Calculated properties

r2SCAN gives an O atom (bonded to 3 Ga; 3.03 Å from the defect) at an O vacancy with one H 2.5 Å away (charge -1; as H on metal; the missing O was bonded to 2 Ga and 1 Zn; the metals nearest to the vacant site are Ga at 1.4 Å, Zn at 1.6 Å, Ga at 2.9 Å, Ga at 3.4 Å and Zn at 3.4 Å) in amorphous In-Ga-Zn-O (In:Ga:Zn = 2:3:1) (remark: such values missed their lab check; a learned potential made the glass; metals trap two of the electrons, and in HSE06 such forms are almost never as stable as charge +1) a ¹⁷O quadrupolar coupling constant C_Q of 4.24 MHz and a ηQ of 0.42.
LAK on r2SCAN geometries gives an O atom (neighbours Ga at 1.94 Å (which has 6 O), In at 2.19 Å (5 O), In at 2.22 Å (6 O), In at 2.27 Å (6 O); 2.46 Å from the defect) at interstitial H (charge -1; as H on metal; nearest metals In at 1.7 Å, In at 2.3 Å, Ga at 3.0 Å, In at 3.1 Å and Ga at 3.1 Å) in amorphous In-Ga oxide (In:Ga = 1:2) (remark: such values missed their lab check; a learned potential made the glass; usually not the lowest form at this charge) a ¹⁷O quadrupolar coupling constant C_Q of -2.57 MHz and a ηQ of 0.33.
r2SCAN with semicore states predicts that an O atom (bonded to 3 Ga at 1.86 to 1.93 Å) in amorphous GaZnO_x (Ga/Zn = 5/1) (quenched sample no. 3, free of defects) (remark: such values missed their lab check; a learned potential made the glass) has a ¹⁷O quadrupolar coupling constant C_Q of 5.71 MHz.
HSE06 on r2SCAN geometries predicts that an O atom (of a hydroxyl; neighbours Zn at 2.09 Å (which has 5 O), In at 2.13 Å (5 O), In at 2.49 Å (5 O); H at 1.002 Å; 1.0 Å from the defect) at interstitial H (charge -1; as a hydroxyl; nearest metals Zn at 2.3 Å, Zn at 2.4 Å, In at 2.5 Å, Zn at 2.7 Å and Ga at 2.8 Å) in amorphous In-Ga-Zn oxide (In:Ga:Zn = 5:1:3) (remark: such values missed their lab check; a learned potential made the glass; the structure isn't a minimum in HSE06; it may ionize in a larger cell; metals trap two of the electrons, and in HSE06 such forms are almost never as stable as charge +1; includes a lasting rearrangement of the glass; the sign means little, as η is near 1) has a ¹⁷O quadrupolar coupling constant C_Q of 3.97 MHz and a ηQ of 0.87.
HSE06 on r2SCAN geometries gives an O atom (bonded to 3 Ga; 3.21 Å from the defect) at interstitial H (charge +1; as a hydroxyl; nearest metals Zn at 2.4 Å, Ga at 2.5 Å, Ga at 2.8 Å, Ga at 2.8 Å and Ga at 2.9 Å) in amorphous GaZnO_x (Ga/Zn = 2/1) (remark: such values missed their lab check; a learned potential made the glass; includes a lasting rearrangement of the glass) a ¹⁷O quadrupolar coupling constant C_Q of 5.45 MHz.
HSE06 on r2SCAN geometries predicts that an O atom (bonded to 3 Ga; 2.64 Å from the defect) at an O vacancy with one H 3.0 Å away (charge -1; as H on metal; the missing O was bonded to 3 Ga; the metals nearest to the vacant site are Ga at 1.0 Å, Ga at 1.8 Å, Ga at 2.5 Å, Ga at 3.0 Å and Ga at 3.2 Å) in Ga2O3 (amorphous) (remark: such values missed their lab check; a learned potential made the glass; metals trap two of the electrons; includes a lasting rearrangement of the glass) has a ¹⁷O quadrupolar coupling constant C_Q of 6.74 MHz.
HSE06 on r2SCAN geometries predicts that an O atom (bonded to 2 In and 1 Zn; 2.76 Å from the defect) at interstitial H (charge +1; as a hydroxyl; nearest metals Zn at 2.4 Å, Zn at 2.5 Å, Zn at 2.6 Å, In at 2.7 Å and Zn at 3.0 Å) in amorphous InZnO_x (In/Zn = 1/2) (remark: such values missed their lab check; a learned potential made the glass) has a ¹⁷O quadrupolar coupling constant C_Q of 4.66 MHz.
LAK on r2SCAN geometries gives an O atom (bonded to 2 In and 2 Ga; 2.33 Å from the defect) at interstitial H (charge +1; as a hydroxyl; nearest metals Ga at 2.5 Å, Ga at 2.5 Å, Ga at 2.8 Å, Ga at 2.8 Å and In at 3.0 Å) in amorphous In-Ga-Zn oxide (In:Ga:Zn = 1:4:1) (remark: such values missed their lab check; a learned potential made the glass) a ¹⁷O quadrupolar coupling constant C_Q of 2.36 MHz.